rhombohedral Sc₄RbCs₃S₈ [R3m]
functional: MACE-MPA-0 (machine-learned potential)
K0: 46 GPa